Simulation summary

amorphous InGaZnO$_{4}$ generated with a cooling rate of 270 K/ps, In atom (bonded to 5 O; to 6 O without the defect; 3.53 Å from the defect) at interstitial H (charge -1; as a hydroxyl; nearest metals Zn at 2.6 Å, Zn at 2.7 Å, Zn at 2.8 Å, In at 2.9 Å and In at 3.3 Å)
functional: r²SCAN
remark: not checked against measurements; a learned potential made the glass; metals trap two of the electrons, and in HSE06 such forms are almost never as stable as charge +1; includes a lasting rearrangement of the glass; without the cell's charged background, about 0.2 eV higher per unit of positive charge; with the core hole its sign may differ
initial-state ΔBE(In 1s) vs. the In mean in the defect-free film: 0.28 eV
ΔE$_{B}$(In 1s, initial state) with respect to the same site in the defect-free cell: 0.09 eV